First-principles data

underdense amorphous InGaZnO₄ of density 5.53 g/cm³, Zn atom (bonded to 4 O; 3.79 Å from the defect) at an O vacancy (charge 0; the missing O was bonded to 2 In and 1 Ga; nearest metals Ga at 1.2 Å, In at 1.8 Å, In at 2.6 Å, Ga at 3.3 Å and Zn at 3.6 Å) | DFT (r2SCAN) (remark: such values missed their lab check; a learned potential made the glass) | zinc-67 quadrupolar coupling C_Q: 23.9 MHz | EFG asymmetry parameter η: 0.15